DFT results

formula  space group  case  method  result
In2NCl2  C2/m  -  r²SCAN+rVV10  volume 27 Å3/atom
TlGa2F9  P321  -  r²SCAN  number of 4p electrons per gallium atom in filled states 0.6; occupied Ga 4p band center relative to the valence band maximum -2.80 eV; number of 2p electrons per fluorine atom in filled states 5.6; occupied F 2p band center relative to the valence band maximum -1.33 eV
LaWON2  P21/c  -  r²SCAN  La 5d partial density of states at the Fermi level per eV per La atom 0.053; La 4f partial density of states at the Fermi level per eV per La atom 0.036; W 5d partial density of states at the Fermi level per eV per W atom 0.41; O 2p partial density of states at the Fermi level per eV per O atom 0.025; N 2p partial density of states at the Fermi level per eV per N atom 0.062
BaNi2In  R-3m  -  r²SCAN  imaginary part of the interband dielectric function at 0.5 eV 55; imaginary part of the interband dielectric function at 0.75 eV 17; imaginary part of the interband dielectric function at 1 eV 9.8; imaginary part of the interband dielectric function at 1.25 eV 12; imaginary part of the interband dielectric function at 1.5 eV 15; imaginary part of the interband dielectric function at 2 eV 13
CuNpCl5  C2/c  -  HSE06  calculated energy band gap 1.8 eV
Y₄ScSe₅  I4/mmm, tetragonal  -  r²SCAN  E_f -2.0 eV per atom
Ca₂Pd₃Sb₄  I4/mmm, tetragonal  -  r²SCAN  avg. Bader charge (Ca) 1.45 e; avg. Bader charge (Pd) -0.65 e; avg. Bader charge (Sb) -0.23 e
Sc₄Ni₃Si  Pmm2, orthorhombic  -  r²SCAN  resistivity–mean free path product along the worst axis 47.5 ×10⁻¹⁶ Ω m²
LiAuI₄  P2₁/c, monoclinic  -  r²SCAN+rVV10  avg. Bader charge (Li) 0.91 e; avg. Bader charge (Au) 0.15 e; avg. Bader charge (I) -0.26 e
LiTl₄F₅  I4/m, tetragonal  -  r²SCAN  volume 18 Å3/atom
LaAgGa₃  I4̄m2, tetragonal  -  r²SCAN  average interband ε₂ between 800 and 2500 nm 31
CeMn₂B₆  Immm, orthorhombic  -  r²SCAN  avg. Bader vol. (Ce) 16.6 Å³; avg. Bader vol. (Mn) 8.8 Å³; avg. Bader vol. (B) 8.1 Å³
ordered Mg₀.₂Cd₀.₈Te  R3m, rhombohedral  -  r²SCAN+SOC  SOC-induced valence-band spin splitting 0.00 meV; magnitude of the conduction-band spin splitting 0.00 meV; spin-splitting coefficient α_CB 0.11 eV Å
Rb₃La₂HoTe₆  C2/m, monoclinic  -  r²SCAN+rVV10  volume 39 Å3/atom
MgPd2Ga8  C2/m  -  r²SCAN  resistivity–mean free path product along the worst axis 21.9 ×10⁻¹⁶ Ω m²
Sc₂Ni₂Ge  Immm, orthorhombic  -  r²SCAN  average interband ε₂ between 800 and 2500 nm 28
ErIrSn  P6̄2m, hexagonal  -  r²SCAN  number of 5p electrons per tin atom in filled states 2.8; mean energy of the filled tin 5p states measured from the Fermi level -3.24 eV
LaSeF  P6̄m2, hexagonal  -  r²SCAN  shear modulus of elasticity 42.6 GPa; E 110 GPa; Poisson ratio (ν) 0.29; density 6.13 g/cm^3; bulk modulus −V(∂P/∂V) 84.0 GPa; universal anisotropy index A^U 0.35
CaYGa4  I-4m2  -  r²SCAN  lightness in the CIE L*a*b* color space 72; CIE a* 2; b* value 2; C* 3
AgMg₂GaTe₄  I4̄2m, tetragonal  -  r²SCAN+rVV10 shifted to the HSE06 gap  calculated E_onset − E_g 0.10 eV; optical absorption edge at 10 μm⁻¹ (direct transitions only) 2.75 eV; 589 nm absorption coefficient due to k-conserving transitions 0.00 per μm; maximum theoretical PV efficiency for a 0.5-micrometer-thick absorber (direct absorption only) 16.6 %
Cu₃Au₃Zn  P6₃/m, hexagonal  -  r²SCAN  Fermi-level density of states g(E_F) in the presence of SOC 0.27 per eV per atom
Y6NiSn2  P-62m  119Sn Mössbauer spectrum  r²SCAN  Sn isomer shift δ (vs. CaSnO₃ or SnO₂) 1.81 mm/s; Mössbauer quadrupole splitting of tin -0.85 mm/s; V_zz at the Sn nucleus 10.2 ×10²¹ V/m²; electric field gradient asymmetry η at the tin nucleus 0.00
ordered V₃Sn₀.₅Ge₀.₅  Amm2, orthorhombic  -  r²SCAN  avg. Bader charge (V) 0.40 e; avg. Bader charge (Sn) -1.16 e; avg. Bader charge (Ge) -1.27 e
Yb2Tl  Pnma  -  r²SCAN  V_zz at the Tl nucleus 17.0 ×10²¹ V/m²; electric field gradient asymmetry η at the thallium nucleus 0.79